Q: What does r2SCAN give for an O atom (bonded to 3 Ga; 2.37 Å from the defect) at interstitial H (charge -1; as H on metal; nearest metals Ga at 1.5 Å, Ga at 2.7 Å, Ga at 2.8 Å, Ga at 2.9 Å and Ga at 3.1 Å) in amorphous In-Ga oxide (In:Ga = 1:5) (remark: not checked against measurements; a learned potential made the glass; usually not the lowest form at this charge; without the cell's charged background, about 0.2 eV higher per unit of positive charge; with the core hole its sign may differ)?
A: The ΔEB(O 1s, initial state) with respect to the pristine-film O average is -0.15 eV and the O 1s binding energy shift in the initial-state approximation, relative to the same atom without the defect is -0.34 eV.

Task: estimate the r2SCAN result for an O atom (bonded to 3 In; 3.87 Å from the defect) at an O vacancy with one H 3.5 Å away (charge -1; as H on metal; the missing O was bonded to 1 In, 1 Ga and 1 Zn; the metals nearest to the vacant site are Zn at 1.7 Å, In at 1.9 Å, In at 2.4 Å, Zn at 3.3 Å and In at 3.4 Å) in amorphous mixed oxide of indium, gallium and zinc in the atomic proportions 2:1:2 (remark: not checked against measurements; a learned potential made the glass; it may ionize in a larger cell; metals trap two of the electrons, and in HSE06 such forms are almost never as stable as charge +1; without the cell's charged background, about 0.2 eV higher per unit of positive charge; with the core hole its sign may differ).
Answer: ΔEB(O 1s, initial state) with respect to the pristine-film O average -0.47 eV and O 1s binding energy shift in the initial-state approximation, relative to the same atom without the defect -0.14 eV

Q: What does r2SCAN give for an O atom (bonded to 4 In; 3.41 Å from the defect) at an O vacancy (charge +2; the missing O was bonded to 3 In; nearest metals In at 2.2 Å, In at 2.4 Å, In at 2.6 Å, In at 3.0 Å and In at 3.4 Å) in am-In2O3 (remark: not checked against measurements; a learned potential made the glass; without the cell's charged background, about 0.2 eV higher per unit of positive charge; with the core hole its sign may differ)?
A: The ΔEB(O 1s, initial state) with respect to the pristine-film O average is 0.16 eV and the O 1s binding energy shift in the initial-state approximation, relative to the same atom without the defect is 0.11 eV.

Q: What does r2SCAN give for an O atom (bonded to 2 In and 2 Ga; to 1 In, 2 Ga and 1 Zn without the defect; 3.00 Å from the defect) at an O vacancy (charge 0; the missing O was bonded to 1 In and 2 Ga; nearest metals In at 1.2 Å, Ga at 1.6 Å, Ga at 3.2 Å, Ga at 3.3 Å and Ga at 3.4 Å) in amorphous mixed oxide of indium, gallium and zinc in the atomic proportions 1:4:1 (remark: not checked against measurements; a learned potential made the glass; includes a lasting rearrangement of the glass; with the core hole its sign may differ)?
A: The ΔEB(O 1s, initial state) with respect to the pristine-film O average is -0.09 eV and the O 1s binding energy shift in the initial-state approximation, relative to the same atom without the defect is -0.43 eV.

Task: estimate the r2SCAN result for an O atom (bonded to 2 Ga and 2 Zn; to 2 Ga and 1 Zn without the defect; 3.39 Å from the defect) at an O vacancy holding one H (charge -1; as H on metal; the missing O was bonded to 2 Ga and 1 Zn; nearest metals Ga at 1.2 Å, Ga at 1.8 Å, Zn at 2.1 Å, Ga at 3.4 Å and Ga at 3.7 Å) in amorphous Ga-Zn-O with Ga:Zn = 1:1 (remark: not checked against measurements; a learned potential made the glass; metals trap two of the electrons; without the cell's charged background, about 0.2 eV higher per unit of positive charge; with the core hole its sign may differ).
Answer: ΔEB(O 1s, initial state) with respect to the pristine-film O average 0.10 eV and O 1s binding energy shift in the initial-state approximation, relative to the same atom without the defect -0.13 eV

Task: estimate the r2SCAN result for an O atom (neighbours Zn at 1.91 Å (which has 4 O), Zn at 1.92 Å (4 O), Zn at 1.99 Å (4 O), Zn at 2.05 Å (4 O); 3.51 Å from the defect) at an O vacancy holding one H (charge +1; as H on metal; the missing O was bonded to 1 Ga and 3 Zn; nearest metals Ga at 1.8 Å, Zn at 2.0 Å, Zn at 2.3 Å, Zn at 3.1 Å and Ga at 3.4 Å) in amorphous Ga-Zn-O with Ga:Zn = 1:2 (remark: not checked against measurements; a learned potential made the glass; includes a lasting rearrangement of the glass; without the cell's charged background, about 0.2 eV higher per unit of positive charge; with the core hole its sign may differ).
Answer: ΔEB(O 1s, initial state) with respect to the pristine-film O average 0.00 eV and O 1s binding energy shift in the initial-state approximation, relative to the same atom without the defect 0.87 eV

Q: What does r2SCAN give for an O atom (bonded to 2 Ga; to 2 Ga and 1 Zn without the defect; 1.68 Å from the defect) at interstitial H (charge -1; as a hydroxyl; nearest metals Zn at 2.2 Å, Ga at 2.6 Å, Ga at 2.7 Å, Ga at 2.8 Å and Ga at 2.9 Å) in amorphous Ga-Zn-O with Ga:Zn = 5:1 (remark: not checked against measurements; a learned potential made the glass; metals trap two of the electrons; includes a lasting rearrangement of the glass; without the cell's charged background, about 0.2 eV higher per unit of positive charge; with the core hole its sign may differ)?
A: The ΔEB(O 1s, initial state) with respect to the pristine-film O average is -0.44 eV and the O 1s binding energy shift in the initial-state approximation, relative to the same atom without the defect is -0.70 eV.

Task: estimate the r2SCAN result for an O atom (bonded to 4 In; 3.18 Å from the defect) at interstitial H (charge -1; as a hydroxyl; nearest metals Zn at 2.6 Å, In at 2.8 Å, Ga at 2.8 Å, In at 2.8 Å and Zn at 2.9 Å) in amorphous mixed oxide of indium, gallium and zinc in the atomic proportions 3:1:2 (remark: not checked against measurements; a learned potential made the glass; it may ionize in a larger cell; metals trap two of the electrons, and in HSE06 such forms are almost never as stable as charge +1; without the cell's charged background, about 0.2 eV higher per unit of positive charge; with the core hole its sign may differ).
Answer: ΔEB(O 1s, initial state) with respect to the pristine-film O average 0.03 eV and O 1s binding energy shift in the initial-state approximation, relative to the same atom without the defect 0.06 eV

Task: estimate the r2SCAN result for an O atom (bonded to 3 In and 1 Zn; 2.80 Å from the defect) at an O vacancy holding two H (charge +2; as one H on metal and a hydroxyl; the missing O was bonded to 3 In and 1 Ga; nearest metals Ga at 1.8 Å, In at 2.2 Å, In at 2.5 Å, In at 2.8 Å and In at 3.6 Å) in amorphous mixed oxide of indium, gallium and zinc in the atomic proportions 10:1:1 (remark: not checked against measurements; a learned potential made the glass; includes a lasting rearrangement of the glass; without the cell's charged background, about 0.2 eV higher per unit of positive charge; with the core hole its sign may differ).
Answer: ΔEB(O 1s, initial state) with respect to the pristine-film O average 0.69 eV and O 1s binding energy shift in the initial-state approximation, relative to the same atom without the defect 0.22 eV

Task: estimate the r2SCAN result for an O atom (bonded to 1 In and 3 Zn; 3.33 Å from the defect) at an O vacancy with one H 3.5 Å away (charge -1; as H on metal; the missing O was bonded to 1 In and 3 Zn; the metals nearest to the vacant site are Zn at 1.5 Å, Zn at 2.0 Å, Zn at 2.1 Å, In at 2.1 Å and In at 3.5 Å) in amorphous In-Zn-O with In:Zn = 1:3 (remark: not checked against measurements; a learned potential made the glass; it may ionize in a larger cell; metals trap two of the electrons, and in HSE06 such forms are almost never as stable as charge +1; without the cell's charged background, about 0.2 eV higher per unit of positive charge; with the core hole its sign may differ).
Answer: ΔEB(O 1s, initial state) with respect to the pristine-film O average 0.14 eV and O 1s binding energy shift in the initial-state approximation, relative to the same atom without the defect 0.23 eV

Q: What does r2SCAN give for an O atom (bonded to 1 In, 2 Ga and 1 Zn; 2.51 Å from the defect) at an O vacancy (charge +2; the missing O was bonded to 2 In and 2 Ga; nearest metals In at 2.2 Å, Ga at 2.3 Å, Ga at 2.4 Å, In at 2.7 Å and Ga at 3.3 Å) in am-InGaZnO4 (remark: not checked against measurements; a learned potential made the glass; without the cell's charged background, about 0.2 eV higher per unit of positive charge; with the core hole its sign may differ)?
A: The ΔEB(O 1s, initial state) with respect to the pristine-film O average is 0.86 eV and the O 1s binding energy shift in the initial-state approximation, relative to the same atom without the defect is 0.49 eV.

Q: What does r2SCAN give for an O atom (bonded to 1 In and 3 Ga; 3.80 Å from the defect) at an O vacancy holding two H (charge 0; as two H on metals; the missing O was bonded to 2 Ga; nearest metals Ga at 1.7 Å, Ga at 1.9 Å, Ga at 2.6 Å, In at 3.4 Å and In at 3.5 Å) in amorphous In-Ga-O with In:Ga = 1:2 (remark: not checked against measurements; a learned potential made the glass; includes a lasting rearrangement of the glass; with the core hole its sign may differ)?
A: The ΔEB(O 1s, initial state) with respect to the pristine-film O average is 0.19 eV and the O 1s binding energy shift in the initial-state approximation, relative to the same atom without the defect is 0.02 eV.

Q: What does r2SCAN give for an O atom (bonded to 1 In, 2 Ga and 1 Zn; 3.05 Å from the defect) at interstitial H (charge -1; as a hydroxyl; nearest metals Zn at 2.3 Å, In at 2.5 Å, Zn at 2.6 Å, In at 2.8 Å and In at 2.8 Å) in amorphous mixed oxide of indium, gallium and zinc in the atomic proportions 2:1:3 (remark: not checked against measurements; a learned potential made the glass; it may ionize in a larger cell; metals trap two of the electrons, and in HSE06 such forms are almost never as stable as charge +1; without the cell's charged background, about 0.2 eV higher per unit of positive charge; with the core hole its sign may differ)?
A: The ΔEB(O 1s, initial state) with respect to the pristine-film O average is 0.78 eV and the O 1s binding energy shift in the initial-state approximation, relative to the same atom without the defect is 0.11 eV.

Q: What does r2SCAN give for an O atom (bonded to 1 In and 2 Zn; 1.90 Å from the defect) at interstitial H (charge +1; as a hydroxyl; nearest metals Zn at 2.3 Å, Zn at 2.3 Å, Zn at 2.6 Å, Zn at 2.9 Å and In at 3.0 Å) in amorphous In-Zn-O with In:Zn = 1:1 (remark: not checked against measurements; a learned potential made the glass; without the cell's charged background, about 0.2 eV higher per unit of positive charge; with the core hole its sign may differ)?
A: The ΔEB(O 1s, initial state) with respect to the pristine-film O average is 0.07 eV and the O 1s binding energy shift in the initial-state approximation, relative to the same atom without the defect is 0.22 eV.

Q: What does r2SCAN give for an O atom (neighbours Zn at 1.93 Å (which has 4 O), In at 2.13 Å (6 O), In at 2.20 Å (5 O); 2.59 Å from the defect) at interstitial H (charge -1; as H on metal; nearest metals In at 1.9 Å, In at 2.1 Å, Zn at 2.7 Å, Zn at 2.9 Å and In at 3.1 Å) in amorphous mixed oxide of indium, gallium and zinc in the atomic proportions 5:1:6 (remark: not checked against measurements; a learned potential made the glass; usually not the lowest form at this charge; without the cell's charged background, about 0.2 eV higher per unit of positive charge; with the core hole its sign may differ)?
A: The ΔEB(O 1s, initial state) with respect to the pristine-film O average is -0.75 eV and the O 1s binding energy shift in the initial-state approximation, relative to the same atom without the defect is -0.52 eV.

Q: What does r2SCAN give for an O atom (bonded to 4 Zn; 3.93 Å from the defect) at interstitial H (charge +1; as a hydroxyl; nearest metals Zn at 2.4 Å, Zn at 2.4 Å, Zn at 2.6 Å, Zn at 2.6 Å and In at 2.7 Å) in amorphous In-Zn-O with In:Zn = 1:5 (remark: not checked against measurements; a learned potential made the glass; without the cell's charged background, about 0.2 eV higher per unit of positive charge; with the core hole its sign may differ)?
A: The ΔEB(O 1s, initial state) with respect to the pristine-film O average is -0.04 eV and the O 1s binding energy shift in the initial-state approximation, relative to the same atom without the defect is 0.02 eV.

Task: estimate the r2SCAN result for an O atom (bonded to 3 In and 1 Zn; 2.92 Å from the defect) at interstitial H (charge +1; as a hydroxyl; nearest metals Zn at 2.4 Å, In at 2.5 Å, In at 2.6 Å, In at 2.7 Å and Zn at 2.8 Å) in amorphous In-Zn-O with In:Zn = 2:1 (remark: not checked against measurements; a learned potential made the glass; without the cell's charged background, about 0.2 eV higher per unit of positive charge; with the core hole its sign may differ).
Answer: ΔEB(O 1s, initial state) with respect to the pristine-film O average 0.10 eV and O 1s binding energy shift in the initial-state approximation, relative to the same atom without the defect 0.10 eV

Q: What does r2SCAN give for an O atom (bonded to 1 In and 2 Ga; 3.66 Å from the defect) at an O vacancy with one H 2.4 Å away (charge -1; as H on metal; the missing O was bonded to 1 In and 2 Ga; the metals nearest to the vacant site are Ga at 1.3 Å, In at 1.9 Å, Ga at 2.2 Å, Ga at 3.6 Å and In at 3.6 Å) in amorphous In-Ga-O with In:Ga = 1:1 (remark: not checked against measurements; a learned potential made the glass; metals trap two of the electrons, and in HSE06 such forms are almost never as stable as charge +1; without the cell's charged background, about 0.2 eV higher per unit of positive charge; with the core hole its sign may differ)?
A: The ΔEB(O 1s, initial state) with respect to the pristine-film O average is 0.23 eV and the O 1s binding energy shift in the initial-state approximation, relative to the same atom without the defect is -0.21 eV.

Task: estimate the r2SCAN result for an O atom (bonded to 3 In and 1 Ga; 2.56 Å from the defect) at an O vacancy (charge 0; the missing O was bonded to 2 In and 1 Ga; nearest metals Ga at 1.7 Å, In at 1.9 Å, In at 2.4 Å, In at 3.0 Å and Ga at 3.1 Å) in amorphous In-Ga oxide (In:Ga = 2:1) (remark: not checked against measurements; a learned potential made the glass; with the core hole its sign may differ).
Answer: ΔEB(O 1s, initial state) with respect to the pristine-film O average 0.38 eV and O 1s binding energy shift in the initial-state approximation, relative to the same atom without the defect 0.20 eV

Q: What does r2SCAN give for an O atom (bonded to 3 In and 1 Ga; 3.43 Å from the defect) at an O vacancy (charge +2; the missing O was bonded to 2 In and 1 Ga; nearest metals Ga at 1.7 Å, In at 2.1 Å, In at 2.3 Å, In at 3.2 Å and Ga at 3.3 Å) in amorphous mixed oxide of indium, gallium and zinc in the atomic proportions 3:1:1 (remark: not checked against measurements; a learned potential made the glass; without the cell's charged background, about 0.2 eV higher per unit of positive charge; with the core hole its sign may differ)?
A: The ΔEB(O 1s, initial state) with respect to the pristine-film O average is 0.35 eV and the O 1s binding energy shift in the initial-state approximation, relative to the same atom without the defect is -0.01 eV.

Task: estimate the r2SCAN result for an O atom (bonded to 2 Ga and 1 Zn; 2.85 Å from the defect) at interstitial H (charge -1; as a hydroxyl; nearest metals Ga at 2.4 Å, Zn at 2.6 Å, Zn at 2.7 Å, Zn at 3.1 Å and Ga at 3.2 Å) in amorphous Ga-Zn oxide (Ga:Zn = 2:1) (remark: not checked against measurements; a learned potential made the glass; metals trap two of the electrons; without the cell's charged background, about 0.2 eV higher per unit of positive charge; with the core hole its sign may differ).
Answer: ΔEB(O 1s, initial state) with respect to the pristine-film O average 0.03 eV and O 1s binding energy shift in the initial-state approximation, relative to the same atom without the defect 0.03 eV

Q: What does r2SCAN give for an O atom (bonded to 4 Zn; 3.81 Å from the defect) at an O vacancy with one H 2.2 Å away (charge -1; as H on metal; the missing O was bonded to 2 Ga and 1 Zn; the metals nearest to the vacant site are Ga at 1.6 Å, Zn at 1.7 Å, Ga at 2.7 Å, Zn at 3.1 Å and Zn at 3.2 Å) in amorphous mixed oxide of indium, gallium and zinc in the atomic proportions 1:1:2 (remark: not checked against measurements; a learned potential made the glass; metals trap two of the electrons, and in HSE06 such forms are almost never as stable as charge +1; includes a lasting rearrangement of the glass; without the cell's charged background, about 0.2 eV higher per unit of positive charge; with the core hole its sign may differ)?
A: The ΔEB(O 1s, initial state) with respect to the pristine-film O average is -0.44 eV and the O 1s binding energy shift in the initial-state approximation, relative to the same atom without the defect is -0.16 eV.

Task: estimate the r2SCAN result for an O atom (bonded to 3 In and 1 Zn; 3.29 Å from the defect) at an O vacancy (charge 0; the missing O was bonded to 3 In; nearest metals In at 1.8 Å, In at 1.9 Å, In at 2.2 Å, Zn at 3.4 Å and Zn at 3.5 Å) in amorphous In-Zn-O with In:Zn = 5:1 (remark: not checked against measurements; a learned potential made the glass; it may ionize in a larger cell; includes a lasting rearrangement of the glass; with the core hole its sign may differ).
Answer: ΔEB(O 1s, initial state) with respect to the pristine-film O average 0.34 eV and O 1s binding energy shift in the initial-state approximation, relative to the same atom without the defect 0.05 eV

Task: estimate the r2SCAN result for an O atom (bonded to 1 In, 2 Ga and 1 Zn; 3.37 Å from the defect) at an O vacancy holding one H (charge -1; as H on metal; the missing O was bonded to 2 In, 1 Ga and 1 Zn; nearest metals Zn at 1.9 Å, In at 2.3 Å, In at 2.3 Å, Ga at 2.5 Å and In at 3.4 Å) in amorphous mixed oxide of indium, gallium and zinc in the atomic proportions 1:2:1 (remark: not checked against measurements; a learned potential made the glass; it may ionize in a larger cell; metals trap two of the electrons, and in HSE06 such forms are almost never as stable as charge +1; without the cell's charged background, about 0.2 eV higher per unit of positive charge; with the core hole its sign may differ).
Answer: ΔEB(O 1s, initial state) with respect to the pristine-film O average -0.15 eV and O 1s binding energy shift in the initial-state approximation, relative to the same atom without the defect -0.24 eV

Q: What does r2SCAN give for an O atom (bonded to 1 Ga and 2 Zn; 2.91 Å from the defect) at an O vacancy holding two H (charge +2; as one H on metal and a hydroxyl; the missing O was bonded to 1 Ga and 3 Zn; nearest metals Ga at 1.8 Å, Zn at 1.9 Å, Zn at 2.5 Å, Ga at 3.2 Å and Zn at 3.2 Å) in amorphous Ga-Zn-O with Ga:Zn = 1:5 (remark: not checked against measurements; a learned potential made the glass; without the cell's charged background, about 0.2 eV higher per unit of positive charge; with the core hole its sign may differ)?
A: The ΔEB(O 1s, initial state) with respect to the pristine-film O average is 0.24 eV and the O 1s binding energy shift in the initial-state approximation, relative to the same atom without the defect is 0.17 eV.

Task: estimate the r2SCAN result for an O atom (of a hydroxyl; neighbours In at 2.14 Å (which has 6 O), In at 2.24 Å (6 O); H at 0.982 Å; 0.98 Å from the defect) at interstitial H (charge -1; as a hydroxyl; nearest metals In at 2.6 Å, In at 2.6 Å, In at 2.7 Å, In at 2.7 Å and In at 3.1 Å) in amorphous In-Ga-O with In:Ga = 3:1 (remark: not checked against measurements; a learned potential made the glass; metals trap two of the electrons, and in HSE06 such forms are almost never as stable as charge +1; includes a lasting rearrangement of the glass; without the cell's charged background, about 0.2 eV higher per unit of positive charge; with the core hole its sign may differ).
Answer: ΔEB(O 1s, initial state) with respect to the pristine-film O average 0.47 eV and O 1s binding energy shift in the initial-state approximation, relative to the same atom without the defect 0.93 eV

Q: What does r2SCAN give for an O atom (bonded to 3 In and 1 Ga; 3.81 Å from the defect) at an O vacancy holding one H (charge +1; as H on metal; the missing O was bonded to 3 In; nearest metals In at 2.0 Å, In at 2.5 Å, In at 3.2 Å, In at 3.3 Å and Ga at 3.5 Å) in amorphous mixed oxide of indium, gallium and zinc in the atomic proportions 3:2:1 (remark: not checked against measurements; a learned potential made the glass; without the cell's charged background, about 0.2 eV higher per unit of positive charge; with the core hole its sign may differ)?
A: The ΔEB(O 1s, initial state) with respect to the pristine-film O average is 0.10 eV and the O 1s binding energy shift in the initial-state approximation, relative to the same atom without the defect is 0.09 eV.

Task: estimate the r2SCAN result for an O atom (bonded to 1 In and 3 Zn; 3.34 Å from the defect) at an O vacancy with one H 4.2 Å away (charge -1; as H on metal; the missing O was bonded to 4 Zn; the metals nearest to the vacant site are Zn at 1.5 Å, Zn at 1.7 Å, In at 2.1 Å, Zn at 2.7 Å and Zn at 3.3 Å) in amorphous mixed oxide of indium, gallium and zinc in the atomic proportions 1:1:4 (remark: not checked against measurements; a learned potential made the glass; it may ionize in a larger cell; metals trap two of the electrons, and in HSE06 such forms are almost never as stable as charge +1; without the cell's charged background, about 0.2 eV higher per unit of positive charge; with the core hole its sign may differ).
Answer: ΔEB(O 1s, initial state) with respect to the pristine-film O average -0.27 eV and O 1s binding energy shift in the initial-state approximation, relative to the same atom without the defect -0.06 eV

Q: What does r2SCAN give for an O atom (bonded to 2 Ga and 1 Zn; 2.93 Å from the defect) at interstitial H (charge -1; as a hydroxyl; nearest metals Ga at 2.3 Å, Zn at 2.4 Å, Zn at 2.7 Å, In at 2.8 Å and Ga at 2.8 Å) in amorphous mixed oxide of indium, gallium and zinc in the atomic proportions 1:3:2 (remark: not checked against measurements; a learned potential made the glass; metals trap two of the electrons, and in HSE06 such forms are almost never as stable as charge +1; includes a lasting rearrangement of the glass; without the cell's charged background, about 0.2 eV higher per unit of positive charge; with the core hole its sign may differ)?
A: The ΔEB(O 1s, initial state) with respect to the pristine-film O average is 0.22 eV and the O 1s binding energy shift in the initial-state approximation, relative to the same atom without the defect is -0.03 eV.

Q: What does r2SCAN give for an O atom (bonded to 2 In and 2 Zn; 3.36 Å from the defect) (the higher in shift of 2 such) at an O vacancy (charge +2; the missing O was bonded to 2 In and 2 Zn; nearest metals Zn at 2.3 Å, Zn at 2.3 Å, In at 2.7 Å, In at 3.0 Å and Zn at 3.0 Å) in amorphous In-Zn-O with In:Zn = 1:2 (remark: not checked against measurements; a learned potential made the glass; without the cell's charged background, about 0.2 eV higher per unit of positive charge; with the core hole its sign may differ)?
A: The ΔEB(O 1s, initial state) with respect to the pristine-film O average is 0.18 eV and the O 1s binding energy shift in the initial-state approximation, relative to the same atom without the defect is 0.03 eV.

Task: estimate the r2SCAN result for an O atom (bonded to 2 In and 1 Zn; to 2 In, 1 Ga and 1 Zn without the defect; 2.24 Å from the defect) at an O vacancy (charge +2; the missing O was bonded to 2 In and 2 Zn; nearest metals In at 1.8 Å, Zn at 2.0 Å, Zn at 2.3 Å, In at 3.0 Å and Ga at 3.3 Å) in amorphous In-Ga-Zn oxide (In:Ga:Zn = 2:3:1) (remark: not checked against measurements; a learned potential made the glass; without the cell's charged background, about 0.2 eV higher per unit of positive charge; with the core hole its sign may differ).
Answer: ΔEB(O 1s, initial state) with respect to the pristine-film O average -0.68 eV and O 1s binding energy shift in the initial-state approximation, relative to the same atom without the defect -0.23 eV

Q: What does r2SCAN give for an O atom (bonded to 3 Ga; 2.38 Å from the defect) at an O vacancy holding one H (charge -1; as H on metal; the missing O was bonded to 3 Ga; nearest metals Ga at 1.5 Å, Ga at 1.7 Å, Ga at 2.0 Å, Ga at 3.1 Å and Ga at 3.3 Å) in am-Ga2O3 (remark: not checked against measurements; a learned potential made the glass; metals trap two of the electrons; without the cell's charged background, about 0.2 eV higher per unit of positive charge; with the core hole its sign may differ)?
A: The ΔEB(O 1s, initial state) with respect to the pristine-film O average is -0.28 eV and the O 1s binding energy shift in the initial-state approximation, relative to the same atom without the defect is -0.30 eV.